{"compound": "SrTiO3 (perovskite, 4 f.u.) with 1 Ga-for-Ti and 1 Nb-for-Ti substitutions", "system": "minimum-energy configuration among those examined, symmetry P4, at zero applied stress", "method": "r2SCAN+rVV10", "remark": "not checked against measurements", "O contribution to the valence band maximum": 0.97, "Ti character of the CBM": 0.57, "Nb character of the CBM": 0.39}
{"compound": "Ce-doped rutile TiO2 (4 Ce replacing Ti in 8 formula units)", "system": "one SQS supercell relaxed to zero stress, P1 symmetry", "method": "r2SCAN+rVV10", "remark": "not checked against measurements; the rutile cell is partly reconstructed", "O contribution to the valence band maximum": 0.89, "Ce contribution to the valence band maximum": 0.09, "Ce character of the CBM": 0.98}
{"compound": "TiO2 in the rutile structure", "system": "(100) film clamped to the lattice of SnO2, space group Pnn2", "method": "r2SCAN+rVV10", "remark": "not checked against measurements", "O contribution to the valence band maximum": 0.99, "Ti character of the CBM": 0.93, "O character of the CBM": 0.07}
{"compound": "rutile TiO2 with 1 Gd for Ti and 1 interstitial H in 8 formula units", "system": "lowest arrangement found, stress-free, space group P1", "method": "r2SCAN+rVV10", "remark": "not checked against measurements; 4f levels left out", "O contribution to the valence band maximum": 0.98, "Ti character of the CBM": 0.95, "O character of the CBM": 0.05}
{"compound": "Sn-alloyed CaTiO3 perovskite with 3 Sn on the Ti sublattice per 8 formula units", "system": "one SQS supercell relaxed to zero stress, P1 symmetry", "method": "r2SCAN+rVV10", "remark": "not checked against measurements", "O contribution to the valence band maximum": 0.95, "Ti character of the CBM": 0.94, "O character of the CBM": 0.05}
{"compound": "perovskite SrTiO3 with 6 Y for Sr and 6 Al for Ti in 8 formula units", "system": "one quasi-random cell, stress-free, space group Pm", "method": "r2SCAN+rVV10", "remark": "not checked against measurements", "O contribution to the valence band maximum": 0.92, "Ti character of the CBM": 0.83, "O character of the CBM": 0.15}
{"compound": "Ba-alloyed SrTiO3 perovskite with 3 Ba on the Sr sublattice per 4 formula units", "system": "lowest arrangement found, (001) film at -1% biaxial strain, space group Pm", "method": "r2SCAN+rVV10", "remark": "not checked against measurements; functionals give different space groups; for one orientation of the dopants", "O contribution to the valence band maximum": 0.99, "Ti character of the CBM": 0.95}
{"compound": "perovskite phase of GdScO3", "system": "(001)-oriented film under +3% biaxial strain, space group Cc", "method": "r2SCAN+rVV10", "remark": "not checked against measurements; 4f levels left out", "O contribution to the valence band maximum": 0.94, "Sc character of the CBM": 0.45, "Gd character of the CBM": 0.44, "O character of the CBM": 0.10}
{"compound": "Ga-doped, O-deficient anatase TiO2 (2 Ga_Ti + 1 V_O in 16 f.u.)", "system": "energetically most favorable arrangement found, stress-free cell (P2/m)", "method": "r2SCAN+rVV10", "remark": "not checked against measurements; its symmetry isn't settled", "O contribution to the valence band maximum": 0.96, "Ti character of the CBM": 0.98}
{"compound": "gallium-doped TiO2 anatase with interstitial hydrogen (1 Ga in place of Ti and 1 H_int in 8 formula units)", "system": "minimum-energy configuration among those examined, symmetry P1, at zero applied stress", "method": "r2SCAN+rVV10", "remark": "not checked against measurements", "O contribution to the valence band maximum": 0.98, "Ti character of the CBM": 0.98}
{"compound": "rutile-type TiO2 with 2 Y and 1 W substituted on the Ti sublattice per 8-formula-unit cell", "system": "energetically preferred among the configurations studied, mechanically free, space group No. 44 (Imm2)", "method": "r2SCAN+rVV10", "remark": "not checked against measurements", "O contribution to the valence band maximum": 0.97, "Ti character of the CBM": 0.93, "O character of the CBM": 0.05}
{"compound": "perovskite BaTiO3 with 7 Hf for Ti in 8 formula units", "system": "one quasi-random cell, stress-free, space group Pm-3m", "method": "r2SCAN+rVV10", "remark": "not checked against measurements", "O contribution to the valence band maximum": 0.99, "Ti character of the CBM": 0.72, "Hf character of the CBM": 0.20, "O character of the CBM": 0.07}
{"compound": "anatase TiO2 co-doped with 1 Bi and 1 Ta on Ti sites per 8 formula units", "system": "minimum-energy configuration among those examined, symmetry P1, at zero applied stress", "method": "r2SCAN+rVV10", "remark": "not checked against measurements", "O contribution to the valence band maximum": 0.74, "Bi contribution to the valence band maximum": 0.19, "Ti contribution to the valence band maximum": 0.06, "Ti character of the CBM": 0.92, "Ta character of the CBM": 0.05}
{"compound": "anatase TiO2 with 1 Ti replaced by Zn plus 1 Zn interstitial per 8 f.u.", "system": "minimum-energy configuration among those examined, symmetry P1, at zero applied stress", "method": "r2SCAN+rVV10", "remark": "not checked against measurements", "O contribution to the valence band maximum": 0.91, "Zn contribution to the valence band maximum": 0.05, "Ti character of the CBM": 0.94, "O character of the CBM": 0.05}
{"compound": "aluminum-doped TiO2 anatase with interstitial lithium (1 Al in place of Ti and 1 Li_int in 16 formula units)", "system": "minimum-energy configuration among those examined, symmetry C2, at zero applied stress", "method": "r2SCAN+rVV10", "remark": "not checked against measurements", "O contribution to the valence band maximum": 0.97, "Ti character of the CBM": 0.97}
{"compound": "TiO2 in the rutile structure", "system": "(100) film strained 25% of the way to the lattice of MoO2, space group Pnnm", "method": "r2SCAN+rVV10", "remark": "not checked against measurements", "O contribution to the valence band maximum": 0.95, "Ti contribution to the valence band maximum": 0.05, "Ti character of the CBM": 0.96}